Simulation summary

Calculations on CaCdHf2O6 in Pmc21, No. 26 with HSE06 yield a calculated Eg (direct) of 4.88 eV and a calculated Eg (with SOC) of 4.83 eV.
With HSE06 with spin–orbit coupling, we obtain for the InxAl1−xAs (x = 0.25)/MgS interface (substrate: GaAs(110)) (remark: this method failed a lab check: barrier for electrons) a CBO (MgS relative to In0.25Al0.75As) of 0.223 eV.
With r2SCAN with HSE06 band edges, we obtain for the ScGe–Si(001) interface an n-type Schottky barrier height of 0.0390 eV and a p-type Schottky barrier height of 1.08 eV.
With r2SCAN+rVV10 with HSE06 band edges, we obtain for Au(111) (Fm-3m) on top of ZnSe(111)B (F-43m), fit 4 (remark: this method failed a lab check: a barrier's change between two metals on one substrate) an n-type Schottky barrier height of 1.42 eV and a p-type Schottky barrier height of 0.921 eV. Measurements on Au on ZnSe find a Schottky barrier for electrons of 1.36 eV (300 K, n-type) and a Schottky barrier for holes of 1.34 eV (interface Fermi level above valence-band maximum).
Calculations on BN(0001) (P63/mmc)/YF3(010) (Pnma) with r2SCAN+rVV10 yield an interfacial work of separation of 0.270 J/m², a shortest interfacial contact distance of 2.87 Å and an interface dipole potential of -0.145 eV.
Calculations on Li2S(110) (Fm-3m) on a GaP(110) (F-43m) substrate with r2SCAN+rVV10 with HSE06 band edges yield a VBO (Li2S relative to GaP) of -1.71 eV and a CBO (Li2S relative to GaP) of 0.407 eV.
With r2SCAN+rVV10, we obtain for Fm-3m SrSe(100) on Pnma SrCaSn(100) an interfacial work of separation of 0.615 J/m², a shortest interfacial contact distance of 2.87 Å and an interface dipole potential of -0.0621 eV.
Calculations on Co(0001) (P63/mmc) on top of NaN3(01-12) (R-3m) with r2SCAN+rVV10 with HSE06 band edges (remark: this method failed a lab check: a barrier's change between two metals on one substrate) yield an n-type Schottky barrier height of 2.34 eV and a p-type Schottky barrier height of 2.89 eV.
With r2SCAN+rVV10, we obtain for P42/nmc ZrO2(001) on I41/a CaWO4(001) an interfacial work of separation of 2.11 J/m², a shortest interfacial contact distance of 2.27 Å and an interface dipole potential of 0.0497 eV.
Calculations on W(100) (Pm-3n)/ScS(100) (Fm-3m) with r2SCAN+rVV10 yield an interfacial work of separation of 3.31 J/m², a shortest interfacial contact distance of 2.45 Å and a work function of W minus that of ScS of 2.13 eV.
Calculations on AlGaN2(010) (Pmc21) [wurtzite (10-10)] on a ZnSiN2(100) (Pna21) substrate with r2SCAN+rVV10 with HSE06 band edges yield a VBO (AlGaN2 relative to ZnSiN2) of -0.0800 eV and a CBO (AlGaN2 relative to ZnSiN2) of -0.571 eV.
Calculations on Pnma Ni2Si(001) on P41212 TeO2(100) with r2SCAN+rVV10 (remark: this method failed a lab check: work of separation) yield an interfacial work of separation of 2.01 J/m².